Task: estimate the r2SCAN+rVV10 result for BaZnOSe (space group P3m1) (remark: doubtful).
Answer: hole effective mass (harmonic mean over directions) 0.952 mₑ